[HSE06 on r2SCAN geometries] amorphous InGaZnO4, In atom (bonded to 6 O; 3.37 Å from the defect) at an O vacancy (charge +2; the missing O was bonded to 1 In, 1 Ga and 1 Zn; nearest metals In at 2.1 Å, Ga at 2.3 Å, Zn at 2.4 Å, In at 3.0 Å and In at 3.4 Å) (remark: such values missed their lab check, which had only other elements; a learned potential made the glass): quadrupole coupling C_Q of ¹¹⁵In = -219 MHz